{"compound": "Al", "space_group": "Fm-3m", "system": "under a constant hydrostatic tension of 2 GPa, in tension along [100], other stresses relaxed, stress and strain counted from the hydrostatic state", "method": "r2SCAN", "remark": "past the first instability in r2SCAN", "shortest Al–Al bond length at peak stress among bonds present in the unstrained crystal [Å]": 2.73, "d_max(Al–Al) at peak stress over the neighbour pairs of the undeformed lattice [Å]": 3.25}